First-principles data

We ran PET-OMAD-S (machine-learned potential) on ordered IrAl₀.₇₅Ga₀.₂₅ (space group #229) and found that its transverse speed of sound in a polycrystal is 2.666 km/s and its elastic Debye temperature is 373.1 K.